First-principles data

Sn2HfS6, freestanding sheet / LDA / theoretical E_g (direct) 1.343 eV
Mg3S2Se (R3m) / r2SCAN / heat of formation -1.6 eV/atom